tin monoselenide (space group P6̄m2) / r²SCAN / density of states within about 0.2 eV of the Fermi level 0.260 states/eV per atom / mean Fermi velocity 6.557 10⁵ m/s / shear modulus (Hill average) 11.09 GPa / Young's modulus (Hill average) 30.79 GPa / elastic constant C11 46.01 GPa / elastic constant C12 38.17 GPa; vs lab value: SnSe (Pnma): shear modulus = 9.7 GPa (ultrasonic pulse echo), Young's modulus = 26.4 GPa (ultrasonic pulse echo)
Ge₅Si₄C (space group Imm2), under biaxial strain of +3% in the (001) plane, other dimensions fixed / r²SCAN / density of states within about 0.2 eV of the Fermi level 0.038 states/eV per atom / energy relative to the unstrained cell 21.80 meV/atom / mean in-plane stress, positive in tension 5.793 GPa